Computed values

Y2Au2In in P4/mbm, (201) face, terminated by Au over Y
functional: r2SCAN
direction-averaged surface stress (tensile positive): 0.8 N/m

Chevrel phase YbMo6Se8, (10-11) face, terminated by half a layer of Yb over Se
functional: r2SCAN
direction-averaged surface stress (tensile positive): -1.1 N/m

HfTiP in P-62m, (10-10) face, terminated by Hf over P
functional: r2SCAN
direction-averaged surface stress (tensile positive): 1.7 N/m

C15H16AgN3O3S in P-1, (110) face, terminated by 2 H (out of C2H5S) over half a layer of C, C2H3S (out of C2H5S) and C3H
functional: r2SCAN+rVV10
direction-averaged surface stress (tensile positive): 0.1 N/m

CaAgSb in Pnma, (101) face, terminated by Sb over Ca
functional: r2SCAN
direction-averaged surface stress (tensile positive): 0.5 N/m

Li4Ba in P63/mmc, (10-10) face, terminated by 2 Ba over 4 Li
functional: r2SCAN
direction-averaged surface stress (tensile positive): 0.1 N/m

MgHg2CdTe4 in I-42m, (001) face, terminated by half a layer of Hg over 2 Te
functional: r2SCAN+rVV10
direction-averaged surface stress (tensile positive): 0.2 N/m

IrSbP in P21/c, (001) face, terminated by Sb over P
functional: r2SCAN
direction-averaged surface stress (tensile positive): 0.1 N/m